[r²SCAN] W segregated to the Σ11 (113)[1-10] symmetric tilt GB in face-centred cubic Ir, substituted for Ir, areal solute concentration 8.16 atoms/nm²: nearest-neighbor W-Ir distance (shortest) = 2.64 Å, nearest-neighbour W–W spacing (minimum) = 2.72 Å, net atomic charge of the W solute from Bader analysis = 1.11 e, normal expansion relative to the clean grain boundary = 0.06 Å